r2SCAN run on Y2Pt6B (R-3m, #166) finished: reflectivity at 450 nm = 60 %, reflectivity at 550 nm = 59 %, reflectivity at 633 nm = 56 %, reflectivity at 650 nm = 55 %
r2SCAN run on Zr2Ti (Pnma, #62) finished: mean atomic volume = 21 A^3/atom